Simulation summary

an extra Al atom in amorphous SiOₓ with x = 1.75, charge +1, mean over cells by PBEsol on r2SCAN geometries (remark: not checked against measurements; the glass is a bond-switching model) -> diffusion barrier for 10 Å of travel starting at the global-minimum site 1.90 eV
wurtzite AlN alloyed with B at 25% of the cation sites, zero external stress, single Al$_{36}$B$_{12}$N$_{48}$ SQS cell, concerted ferroelectric switching via layered hexagonal geometry by DFT-LDA (remark: the same calculation in r2SCAN+rVV10 missed its lab check; real films switch at far lower fields) -> homogeneous-switching coercive field from the path's steepest slope, forward 30.0 MV/cm, ideal coercive field from the steepest point of the switching energy profile, backward 32.9 MV/cm
TaNi$_{3}$ in Pmmn, orthorhombic, r2SCAN-relaxed structure, a < c < b by r2SCAN+SOC + Boltzmann transport with a constant mean free path (remark: the same calculation in r2SCAN missed its lab check; so anisotropic that a polycrystal's value can lie far from the mean) -> apparent Hall density at T = 295 K based on the magnitude of the average R$_{H}$ 6.29 ×10²² cm⁻³, 295 K Hall mobility per nm of MFP 0.696 cm2/V·s
gas-phase silylation Ir(acac)(cod) + Si2H6 → Ir(SiH3)(cod) + SiH3OC(CH3)(CHC(CH3)(O)), acac: acetylacetonate, cod: 1,5-cyclooctadiene by PW6B95-D3(BJ)//ωB97X-D3(BJ) (remark: not checked against measurements; a far lower saddle may exist) -> singlet TS enthalpy at 298 K with respect to the isolated reactants (step 1 of 2) 39.2 kJ mol⁻¹
amorphous phase of In-Ga-Zn-O with 2:1:2 cation stoichiometry, O atom (bonded to 1 In, 1 Ga and 1 Zn; to 2 In, 1 Ga and 1 Zn without the defect; 2.57 Å from the defect) at an O vacancy holding one H (charge -1; as H on metal; the missing O was bonded to 1 In, 1 Ga and 1 Zn; nearest metals Ga at 1.8 Å, Zn at 2.0 Å, In at 2.5 Å, Zn at 3.0 Å and Zn at 3.3 Å) by HSE06 on r2SCAN geometries (remark: such values missed their lab check; a learned potential made the glass; it may ionize in a larger cell; metals trap two of the electrons, and in HSE06 such forms are almost never as stable as charge +1; includes a lasting rearrangement of the glass) -> NQCC C_Q for ¹⁷O 5.16 MHz
4H-SiC, interstitial B atom, 4H polytype, charge 0, spin 1/2, about Cs symmetry, nucleus: Si with 3 C at 1.86 to 1.89 Å and 1 B at 1.90 Å, 2.57 Å from the atom with the most spin by PBEsol on HSE06 geometries (remark: this charge is never the stable one; the isotropic part lacks core polarization) -> A$_{iso}$(²⁹Si) -132 MHz, ²⁹Si dipolar hyperfine coupling T (A∥ = a$_{iso}$ + 2T) -11.8 MHz
Ga-Zn-O in the amorphous phase (Ga:Zn at. ratio 1:2), O atom (bonded to 4 Zn; 3.19 Å from the defect) at an O vacancy holding two H (charge +2; as one H on metal and a hydroxyl; the missing O was bonded to 1 Ga and 3 Zn; nearest metals Ga at 1.9 Å, Zn at 1.9 Å, Zn at 2.1 Å, Zn at 2.8 Å and Zn at 3.3 Å) by HSE06 on r2SCAN geometries (remark: such values missed their lab check; a learned potential made the glass) -> NQCC C_Q for ¹⁷O 2.20 MHz
p(2×2)-O/Ir(111) (0.25 ML, fcc hollow), surface Ir atom (bonded to 9 Ir, and to Si of the adsorbate; 1.2 Å below the adsorbate-free surface's top heavy atom) beside intact adsorbed SiF2, surface concentration Γ = 0.98 nm⁻² by r2SCAN+rVV10 (remark: a bond of the surface opens) -> shortest Ir–Ir bond 2.71 Å, d$_{max}$(Ir–Ir) 2.76 Å, d(Ir–Si_ads) 2.36 Å